DFT results

LAK with a full core hole on r2SCAN geometries gives an O atom (neighbours Ga at 1.90 Å (which has 4 O), Zn at 2.03 Å (4 O), Zn at 2.05 Å (4 O), Zn at 2.08 Å (4 O)) in low-density non-crystalline InGaZnO4 (mass density 5.53 g/cm³) (quenched structure 3, no defects, broadening of 1 eV, energy axis shifted so the ZnO peak matches experiment) (remark: not checked against measurements; a learned potential made the glass) an O K-edge absorption cross section at the 1st of 2 peaks of 1.14 Mb and a σ_abs at O K-edge peak 2 of 2 of 0.77 Mb.